According to r²SCAN, a (011)-oriented surface of K₃In₃Bi₂ (Cmcm, no. 63) has an E_surf of 0.20 J m-2.